Calculated properties

crystal & space group & functional & result \\
\hline
orthorhombic Cl3 O1 V1 & Pnma & r2SCAN+rVV10 shifted to the HSE06 gap & threshold energy for direct absorption of 1 per micrometer 3.93 eV; calculated absorption onset energy minus bandgap 0.05 eV; threshold energy for direct absorption of 10 per micrometer 4.10 eV; absorption coefficient at 589 nm from direct transitions 0.00 per μm; ideal solar cell efficiency η (thickness L = 0.5 μm, direct absorption) 0.1 % \\
hexagonal C2 Hf4 Si1 Sn1 & P-6m2 & r2SCAN & mean atoms-in-molecules (AIM) basin volume for Hf 13.3 Å³; mean atoms-in-molecules (AIM) basin volume for Sn 27.1 Å³; mean atoms-in-molecules (AIM) basin volume for Si 22.6 Å³; mean atoms-in-molecules (AIM) basin volume for C 14.0 Å³ \\
orthorhombic O1 Se1 Sr1 Zn1 & P2$_{1}$2$_{1}$2$_{1}$ & r2SCAN & ΔH$_{f}$ -2.0 eV/atom \\
trigonal F6 Ge1 Zn1 & P-31c & r2SCAN shifted to the HSE06 gap & threshold energy for direct absorption of 1 per micrometer 7.84 eV; calculated absorption onset energy minus bandgap 0.65 eV; threshold energy for direct absorption of 10 per micrometer 8.33 eV; absorption coefficient at 589 nm from direct transitions 0.00 per μm; ideal solar cell efficiency η (thickness L = 0.5 μm, direct absorption) 0.0 % \\
triclinic C$_{10}$H$_{14}$Br$_{2}$ClN & P-1 & r2SCAN+rVV10 & m$_{e}$* (DOS) 4.8 m₀; effective DOS N$_{c}$ (T = 300 K) 2.7e+20 per cm³; energy separation to the next conduction band 0.01 eV; effective hole mass 4.0 m₀; valence band DOS mass 6.6 m₀; effective density of states at the valence band edge at 300 K 4.3e+20 per cm³ \\
FeAs4 & C2/m & r2SCAN & linear pressure coefficient of E$_{g}$ 2.9 meV/GPa; calculated slope of E$_{g}$ versus the natural logarithm of volume -0.32 eV; calculated rate of change of the minimum vertical gap with the natural logarithm of volume -0.66 eV; hydrostatic bulk modulus 109 GPa \\
tetragonal F3 O1 Re1 & P4$_{2}$/mnm & r2SCAN+rVV10 & width of the energy range where the principal components of Re ε differ in sign 1.05 eV; average imaginary part of the interband relative permittivity (800–2500 nm) 2.5 \\
MgMnSnS4 & Imma & r2SCAN & electric field gradient (EFG) V$_{zz}$ at magnesium nuclei -0.71 ×10²¹ V/m²; η of the EFG at Mg 0.72; magnitude of the Mg quadrupole coupling constant 3.40 MHz; Mg NQR frequency ν$_{NQR}$ (highest line) 0.942 MHz; electric field gradient (EFG) V$_{zz}$ at manganese nuclei 1.50 ×10²¹ V/m²; η of the EFG at Mn 0.01 \\
monoclinic B1 Mn1 Na3 O7 P1 & P2$_{1}$/m & r2SCAN+U & magnitude of the B quadrupole coupling constant 2.54 MHz; B NQR frequency ν$_{NQR}$ (highest line) 1.31 MHz; electric field gradient (EFG) V$_{zz}$ at phosphorus nuclei 1.61 ×10²¹ V/m²; η of the EFG at P 0.96 \\
hexagonal EuRh$_{6}$Si$_{4}$ (europium rhodium silicide) & P-6m2 & r2SCAN & ΔH$_{f}$ -1.0 eV/atom \\
tetragonal Eu-Pb compound EuPb & P4/mmm & r2SCAN & occupation n_5d per Eu atom 1.5; occupied Eu 5d band centre relative to E$_{F}$ -2.64 eV; occupation n_4f per Eu atom 6.9; occupied Eu 4f band centre relative to E$_{F}$ -0.52 eV; occupation n_6s per Pb atom 1.5; occupied Pb 6s band centre relative to E$_{F}$ -8.52 eV \\
DyMn2Ge2 & I4/mmm & r2SCAN & magnitude of the Ge quadrupole coupling constant 43.1 MHz; Ge NQR frequency ν$_{NQR}$ (highest line) 7.18 MHz \\
Sr2GeSe2S2 & Ama2 & r2SCAN+rVV10 & K/μ 1.79; compressional wave velocity 4.07 km/s; shear sound velocity 2.30 km/s; Debye sound velocity v$_{D}$ 2.56 km/s; Debye temperature (Θ$_{D}$) 255 K; glass limit of κ$_{lat}$ 0.54 W/m-K \\
monoclinic Bi1 Sb3 Se6 & P2$_{1}$/m & r2SCAN+rVV10 & m$_{e}$* 0.22 m₀ \\
KGa2UCl8 & P2/m & r2SCAN+rVV10 & V/N 32 Å^3/atom \\
orthorhombic Li$_{4}$Ba$_{3}$As$_{4}$ (lithium barium arsenide) & Immm & r2SCAN & m$_{e}$* 0.46 m₀ \\